r2SCAN+rVV10 run on bare Ir(111), reaction AlHMe2 → AlMe2* + H* (dissociative adsorption), 1.02 nm² cell (remark: the saddle covers only a later part of the step; the saddle may be that of another motion) finished: Bader partial charge of the reacting iridium atom at the transition state = -0.38 e, Bader partial charge of the reacting aluminum atom at the transition state = 2.25 e, Bader partial charge of the reacting hydrogen atom at the transition state = -0.22 e